DFT results

| Crystal | Case | Theory | Remark | Result |
|---|---|---|---|---|
| antiperovskite InLa₃C | crystal structure from r2SCAN | r2SCAN + spin-orbit coupling | - | ballistic conductance per unit area across the (001) plane 0.181 ×10¹⁵ S/m²; ballistic conductance per unit area across the (110) plane 0.178 ×10¹⁵ S/m²; ballistic conductance per unit area across the (111) plane 0.179 ×10¹⁵ S/m² |
| 3-hexyne adsorbed on amorphous SiO2 with 4.1 Si-CH3 per nm² | coverage 0.69 per nm², reacted: C7H13 (with CH3 from the surface, on Si) | RPBE-D3//r2SCAN+rVV10 | not checked against measurements; one small patch, and a learned potential made the glass; other products may be lower | adsorption energy with surface reaction, referenced to the gas-phase molecule (exothermic negative) -1.48 eV |